We ran r2SCAN on a neutral missing Li atom (site 1 of 2) in lithium antimonide (space group Pm-3m, No. 221) (supercell size: 32 atoms, chemical potential limit: Li-rich) and found that its defect formation energy is 1.2 eV.